DFT results

Calculations on Ca3GeO5 [P-43m] (on the lattice of Sr3GeO5) with HSE yield an average distance from each atom to its closest neighbor of 2.121 Å and an average Ca-site bond length (6 nearest neighbors) of 2.567 Å. With r²SCAN, we obtain for Ga7N2P2As3 [R3m, rhombohedral] (+3.6% shear deformation between [0001] and [1-100]) an average distance from each atom to its closest neighbor of 2.206 Å, a minimum distance from As to its nearest neighbors of 2.351 Å and a d_max from As to its first coordination shell of 2.441 Å. With r²SCAN, we obtain for Cd2Pb3S3Se2 [R-3m, rhombohedral] (cell parameters taken from Mg2Pb3S3Se2) an average distance from each atom to its closest neighbor of 2.835 Å and an average Cd-site bond length (6 nearest neighbors) of 2.783 Å. With GGA-PBEsol, we obtain for Fe4CoSi2 [R-3m, rhombohedral] (cell parameters taken from Fe4CoGe2) an average distance from each atom to its closest neighbor of 2.418 Å and an average Si-site bond length (14 nearest neighbors) of 2.625 Å. Calculations on Ag5Al4 [Immm] (+2.4% biaxial strain in the (010) plane, other dimensions held) with r²SCAN yield an average distance from each atom to its closest neighbor of 2.840 Å, a minimum distance from Al to its nearest neighbors of 2.838 Å and a d_max from Al to its first coordination shell of 3.002 Å. Calculations on hexagonal diamond silicon ((11-20) plane strained biaxially by -3.6%, remaining dimensions unchanged) with r²SCAN yield an average distance from each atom to its closest neighbor of 2.289 Å, a minimum distance from Si to its nearest neighbors of 2.289 Å and a d_max from Si to its first coordination shell of 2.307 Å. With r²SCAN, we obtain for CrAlF6 [Fm-3m, cubic] (cell parameters taken from MoAlF6) an average distance from each atom to its closest neighbor of 1.884 Å and an average Cr-site bond length (6 nearest neighbors) of 1.977 Å. With r²SCAN, we obtain for Zr2NbB6 [R-3m] (on the lattice of NbW2B6) an average distance from each atom to its closest neighbor of 1.977 Å and an average Zr-site bond length (12 nearest neighbors) of 2.421 Å.